Calculated properties

Calculations on the Zn-Zn pair (Zn_{Al}–Zn_{Al}) in aluminum nitride (charge +1, spin 3/2, about Cs symmetry, nucleus: Al with 4 N at 1.87 to 1.91 Å, 1.91 Å from the atom with the most spin, mean of 2 alike, the higher in isotropic coupling's size of 2 such) with r²SCAN on HSE06 geometries yield a ²⁷Al CQ of 4.85 MHz and a Voronoi spin population of the atom of -0.003 electrons.
Calculations on Mg on Al's site next to Zr on Al's site in alpha-Al2O3 (R-3c) (charge -1, spin 1/2, about C1 symmetry, nucleus: Al with 6 O at 1.84 to 2.01 Å, 3.52 Å from the atom with the most spin) with DD-PBE0 on HSE06 geometries yield a ²⁷Al CQ of -5.95 MHz and a Voronoi spin population of the atom of 0.004 electrons.